Crystal, Symmetry, Method, Result
HfNiB4, "Pbam, orthorhombic", DFT-r2SCAN, imaginary part of the interband dielectric function at 3 eV 10; imaginary part of the interband dielectric function at 5 eV 10
SrAg2In, "Pnma, orthorhombic", DFT-r2SCAN, imaginary part of the interband dielectric function at 3 eV 7.1; imaginary part of the interband dielectric function at 5 eV 3.6
Y4PdZn2Al, "R-3m, rhombohedral", DFT-r2SCAN, imaginary part of the interband dielectric function at 0.5 eV 69; imaginary part of the interband dielectric function at 0.75 eV 32; imaginary part of the interband dielectric function at 1 eV 20; imaginary part of the interband dielectric function at 1.25 eV 15; imaginary part of the interband dielectric function at 1.5 eV 18; imaginary part of the interband dielectric function at 2 eV 16
La2PdAu, "Pmc21, orthorhombic", DFT-r2SCAN, imaginary part of the interband dielectric function at 0.5 eV 58; imaginary part of the interband dielectric function at 0.75 eV 46; imaginary part of the interband dielectric function at 1 eV 40; imaginary part of the interband dielectric function at 1.25 eV 30; imaginary part of the interband dielectric function at 1.5 eV 20; imaginary part of the interband dielectric function at 2 eV 15
PtAu2, I4/mmm, DFT-r2SCAN, imaginary part of the interband dielectric function at 0.5 eV 19; imaginary part of the interband dielectric function at 0.75 eV 17; imaginary part of the interband dielectric function at 1 eV 24; imaginary part of the interband dielectric function at 1.25 eV 24; imaginary part of the interband dielectric function at 1.5 eV 22; imaginary part of the interband dielectric function at 2 eV 17
IrTeSe4, "C2/m, monoclinic", r2SCAN+rVV10, imaginary part of the interband dielectric function at 3 eV 16; imaginary part of the interband dielectric function at 5 eV 7.1
NdPd2As2, "I4/mmm, tetragonal", DFT-r2SCAN, imaginary part of the interband dielectric function at 3 eV 11; imaginary part of the interband dielectric function at 5 eV 7.1
Sr2NiCu3Sb4, "P-4m2, tetragonal", DFT-r2SCAN, imaginary part of the interband dielectric function at 0.5 eV 86; imaginary part of the interband dielectric function at 0.75 eV 44; imaginary part of the interband dielectric function at 1 eV 16; imaginary part of the interband dielectric function at 1.25 eV 8.3; imaginary part of the interband dielectric function at 1.5 eV 7.0; imaginary part of the interband dielectric function at 2 eV 6.2
YZrSi2, "Amm2, orthorhombic", DFT-r2SCAN, imaginary part of the interband dielectric function at 3 eV 15; imaginary part of the interband dielectric function at 5 eV 11
MnFe, "Pmma, orthorhombic", DFT-r2SCAN, imaginary part of the interband dielectric function at 3 eV 17; imaginary part of the interband dielectric function at 5 eV 7.7
TiTaNb2C4, P2/m, DFT-r2SCAN, imaginary part of the interband dielectric function at 0.5 eV 40; imaginary part of the interband dielectric function at 0.75 eV 17; imaginary part of the interband dielectric function at 1 eV 9.6; imaginary part of the interband dielectric function at 1.25 eV 8.3; imaginary part of the interband dielectric function at 1.5 eV 8.5; imaginary part of the interband dielectric function at 2 eV 9.1
BaIrIn4, "Pmma, orthorhombic", DFT-r2SCAN, imaginary part of the interband dielectric function at 0.5 eV 20; imaginary part of the interband dielectric function at 0.75 eV 19; imaginary part of the interband dielectric function at 1 eV 22; imaginary part of the interband dielectric function at 1.25 eV 29; imaginary part of the interband dielectric function at 1.5 eV 36; imaginary part of the interband dielectric function at 2 eV 27
Zr10Si7, P-31m, DFT-r2SCAN, imaginary part of the interband dielectric function at 3 eV 14; imaginary part of the interband dielectric function at 5 eV 11
AgMg5Se6, "C2/m, monoclinic", DFT-r2SCAN, imaginary part of the interband dielectric function at 3 eV 0.16; imaginary part of the interband dielectric function at 5 eV 8.7
B2 LiMg, "Pm-3m, cubic", DFT-r2SCAN, imaginary part of the interband dielectric function at 3 eV 5.6; imaginary part of the interband dielectric function at 5 eV 0.85
MgPdCu, "Cm, monoclinic", DFT-r2SCAN, imaginary part of the interband dielectric function at 0.5 eV 53; imaginary part of the interband dielectric function at 0.75 eV 41; imaginary part of the interband dielectric function at 1 eV 30; imaginary part of the interband dielectric function at 1.25 eV 19; imaginary part of the interband dielectric function at 1.5 eV 14; imaginary part of the interband dielectric function at 2 eV 12
Ti2CrRh, "P4/mmm, tetragonal", DFT-r2SCAN, imaginary part of the interband dielectric function at 3 eV 21; imaginary part of the interband dielectric function at 5 eV 13
UHfN2, "R-3m, rhombohedral", DFT-r2SCAN, imaginary part of the interband dielectric function at 0.5 eV 43; imaginary part of the interband dielectric function at 0.75 eV 54; imaginary part of the interband dielectric function at 1 eV 33; imaginary part of the interband dielectric function at 1.25 eV 24; imaginary part of the interband dielectric function at 1.5 eV 17; imaginary part of the interband dielectric function at 2 eV 9.6
Sc5CoRu4, "P4/mmm, tetragonal", DFT-r2SCAN, imaginary part of the interband dielectric function at 3 eV 14; imaginary part of the interband dielectric function at 5 eV 12
Ca2Cu7Zn3, "P2/m, monoclinic", DFT-r2SCAN, imaginary part of the interband dielectric function at 3 eV 5.2; imaginary part of the interband dielectric function at 5 eV 4.6
LaPdAuSn2, "I-4m2, tetragonal", DFT-r2SCAN, imaginary part of the interband dielectric function at 0.5 eV 19; imaginary part of the interband dielectric function at 0.75 eV 22; imaginary part of the interband dielectric function at 1 eV 17; imaginary part of the interband dielectric function at 1.25 eV 14; imaginary part of the interband dielectric function at 1.5 eV 16; imaginary part of the interband dielectric function at 2 eV 15
Mg4Ga2N, "I41/amd, tetragonal", DFT-r2SCAN, imaginary part of the interband dielectric function at 0.5 eV 7.7; imaginary part of the interband dielectric function at 0.75 eV 12; imaginary part of the interband dielectric function at 1 eV 15; imaginary part of the interband dielectric function at 1.25 eV 19; imaginary part of the interband dielectric function at 1.5 eV 25; imaginary part of the interband dielectric function at 2 eV 26
YMg2, Pnma, DFT-r2SCAN, imaginary part of the interband dielectric function at 3 eV 9.3; imaginary part of the interband dielectric function at 5 eV 5.2
Ca5Mg4Rh4, I4/m, DFT-r2SCAN, imaginary part of the interband dielectric function at 0.5 eV 66; imaginary part of the interband dielectric function at 0.75 eV 57; imaginary part of the interband dielectric function at 1 eV 36; imaginary part of the interband dielectric function at 1.25 eV 26; imaginary part of the interband dielectric function at 1.5 eV 22; imaginary part of the interband dielectric function at 2 eV 16